First-principles data

Zn2Ti Laves phase was studied in r2SCAN, where its magnetic moment equals 0.46 Bohr magnetons per atom.
Ca substituting for Y in Y2IrAl3 (P63/mmc) (1 in 12) was studied in MS-B86bl, where its density of states within about 0.4 eV of the Fermi energy equals 0.467 states/eV per atom.
Bi on the Sn site (BiSn) (2-fold site) in InSn2SbSe5 (P21, No. 4) (1 in every 8 substituted) was studied in LDA (remark: doubtful: it includes the strain energy of another functional's geometry), where its substitutional energy equals 0.64 eV.
Within PBEsol, Al5Ni2Rh2Ir (P4/mmm, No. 123) is found to have a wavenumber of the lowest-lying optical phonon at the Brillouin zone centre (negative if imaginary) of 71.91 cm-1.
Within HSE06, Pb substituting for Ir in a sheet of IrSF (1 in 12) is found to have a calculated maximum gap around the Fermi energy of 1.628 eV, a net magnetic moment of the simulation cell (spin only) of 1 Bohr magnetons and a maximum site-projected spin moment of 0.246 Bohr magnetons.
Within HSE06, a neutral Ca vacancy in Ca2LuSbO6 (R-3) (40-atom cell, from the pure elements) (remark: doubtful: it includes the strain energy of another functional's geometry) is found to have a ΔEf of 10.36 eV.
Within r²SCAN-L, BP (P42/mnm, No. 136) is found to have a calculated band gap of 0.65 eV. When BP (zinc blende, F-43m) is measured, the band gap is 2.0 eV.
The neutral Ag vacancy (VAg) in Ag2LaSrGe2 (P-3m1, No. 164) (24-atom simulation cell) was studied in r2SCAN, where its average nearest-neighbor outward relaxation at the defect site equals 0.042 Å and its largest displacement of a host atom equals 0.076 Å.
Within HSE06, the (100) surface of Si2CGe (Fmm2, No. 42) (12.2 Å thick) is found to have a VBM depth below vacuum of 5.16 eV.
Within PBEsol, the (010) surface of Ga5AgCa6 (Cmmm, No. 65) (23.0 Å thick) is found to have a specific surface energy of 0.82 J/m2.
Within r2SCAN, Nb3V3Fe2 (Fmmm) (remark: doubtful: it includes the strain energy of another functional's geometry) is found to have a mixing energy relative to Nb3Fe and V3Fe in the P4/mmm structure of 157.4 meV/atom.
Within r2SCAN, the (110) surface of Ca3Ag2Zn (P4/mmm) (10.2 Å film) is found to have a density of states within about 0.2 eV of the Fermi energy of 0.783 states/eV per atom.
A neutral Cu vacancy (site 2 of 5) in SrZrCu10 (Pmmm) (24-atom cell) was studied in BEEF-vdW, where its density of states within about 0.4 eV of the Fermi energy equals 0.542 states/eV per atom.
The (100) surface of SnPtS (Pca21, No. 29) (6.1 Å thick) was studied in HSE06, where its electron affinity equals 4.44 eV.
A (10-10) film of Sc3Ru2NiSn3 (about 13 Å thick (on the ordered crystal's own axes)) was studied in MGGAC, where its vacuum work function equals 4.06 eV.
Within vdW-DF2, N on the O site (N_O) (next to 2 V) in melilite-type V2CoK2O7 (1 in every 14 substituted) is found to have a net magnetic moment of the simulation cell (spin only) of 7 Bohr magnetons and a maximum site-projected spin moment of 2.698 Bohr magnetons.